Computed values

Task: estimate the LDA (VWN) result for SrYZn2Ga2 (space group P-3m1).
Answer: near-Fermi-level density of states (DOS, window half-width ≈ 0.2 eV) 0.416 states/eV per atom

Task: estimate the LDA result for Mg6SSe4Te (space group P3m1) (remark: doubtful: it includes the strain energy of another functional's geometry).
Answer: formation energy from the elements -1.22 eV/atom